Computed values

* GeTe2 (germanium ditelluride) in P41212: HSE computed bandgap energy 1.1 eV; vs experiment: GeTe2 (phase not stated): optical gap 0.84 eV (film, annealed at 60 °C, partly crystallised, Tauc plot)
* MoTiS2Te2 in P-6m2, +1.5% equibiaxial strain in (0001): rev-vdW-DF2 strain component in the direction normal to (0001) -1.011 %